Computed values

* (101) surface of α-cristobalite SiO2 with 4.9 Q³ silanols/nm², band of the Si-O stretch of OH bonded to Si (mixed with the bend of OH bonded to Si; motion of the slab's own bonds; one mode per cell) at the reacting site before the step Hf-O-H* + Zr(NMe2)4 → Hf-O-Zr(NMe2)3* + HNMe2 (earlier: HfCl4 binds at O-H and loses Cl as HCl, then H2O replaces the grafted group's Cl with OH, releasing HCl (three times)), 1.6 nm² cell: rev-vdW-DF2 (remark: such values missed their lab check in r2SCAN+rVV10) ν̃_harm 911 1/cm